Calculated properties

LiFeAs in P4/nmm, No. 129, As-site Sn, site fraction 1/8; DFT (PBE); density of states within about 0.4 eV of the Fermi energy: 0.635 states/eV per atom; spin polarisation near the Fermi level: -11.88 %; net spin magnetisation per cell: 12.63 μ_B; largest on-site spin moment: 1.680 μ_B